Computed values

crystal  case  functional  remark  result
e + SiClI2 → Cl + SiI2+ + 2e (dissociative ionization, gas phase)  -  B2GP-PLYP-D3(BJ)//ωB97X-D3(BJ)  not checked against measurements  minimum energy thermochemically required for the reaction at 0 K 11.54 eV
amorphous SiBCN with 8 at.% H (Si28B24N54C8H10 model)  one Kr atom  rev-vdW-DF2 on r2SCAN+rVV10 geometries  not checked against measurements; the glass is a bond-switching model; in some cells counted from a lower form of the glass  ΔE_sol (free gas → lowest-energy site, negative if exothermic, median over 5 cells) -0.28 eV
gas-phase reaction Al(C2H5)2(dmap) → Al(dmap) + CH3CH2CH2CH3  dmap: 1-dimethylamino-2-propoxide  PBE0-D3(BJ)  not checked against measurements  ΔH_rxn at 298 K 131.3 kJ mol⁻¹; entropy of reaction at 298 K and 1 bar 173 J/(mol K)
NEt3 adsorbed on bare W(110)  0.88 intact molecules per nm²  rev-vdW-DF2  -  shortest bond from adsorbate N to surface W 2.52 Å
one Au atom on a free-standing graphene membrane with a F-terminated nanopore made by removing one six-membered ring, with 6 rim atoms bearing one F each  -  RPBE on r2SCAN+rVV10 geometries  not checked against measurements  cross-layer diffusion barrier starting at the landing site 1.86 eV
low quartz (SiO2)  As_Si-B_Si complex, defect charge +1, electron spin 1/2, point symmetry ~C1  PBEsol on HSE06 geometries  HSE06, which gave the structure, may spread the hole too far  combined contribution of all arsenic atoms to the net spin magnetisation 0.00 electrons; combined contribution of all boron atoms to the net spin magnetisation -0.01 electrons; combined contribution of all oxygen atoms to the net spin magnetisation 1.01 electrons; combined contribution of all silicon atoms to the net spin magnetisation 0.00 electrons
diamond cubic Si  As_Si-Zn_Si complex, charge 0, spin 1/2, about Cs symmetry, nucleus: Si with 4 Si at 2.35 to 2.36 Å, 3.81 Å from the atom with the most spin, mean of 2 alike, the lower in isotropic coupling's size of 2 such  DD-PBE0 on HSE06 geometries  -  ∫(ρ↑ − ρ↓) dV over the atom's Voronoi cell 0.015 electrons
hydroxylated m-ZrO2(-111) with 4.5 bridging OH/nm²  reaction O-H* + Hf(NMe2)4 → O-Hf(NMe2)3* + HNMe2 (Hf(NMe2)4 = tetrakis(dimethylamido)hafnium) at a full inhibitor layer of butylphosphonic acid (bound by BuPO3H2 + OH* → PC4H10O3* + H2O; 4.5 per nm²), less one molecule per cell,, 1.33 nm² surface unit cell  r2SCAN+rVV10  not checked against measurements; a higher saddle may lie on the way; an unconfirmed saddle; the reference layer relaxed to a lower form  saddle-point energy relative to the isolated reactants 0.80 eV; activation energy Ea referenced to the adsorbed state 1.63 eV; ETS(inhibited) − ETS(uninhibited), each at its best site 3.27 eV